Simulation summary

Within DD-RSH-CAM, Ir on the Ta site (IrTa) in B-O₅Ta₂ is found to have a shortest Ir–O bond length, q = 0 of 1.76 Å, an off-center displacement of Ir (charge state 0) of 0.14 Å, a shortest Ir–O bond length, q = -1 of 1.89 Å, an off-center displacement of Ir (charge state -1) of 0.18 Å, a shortest Ir–O bond length, q = -2 of 1.95 Å and an off-center displacement of Ir (charge state -2) of 0.19 Å.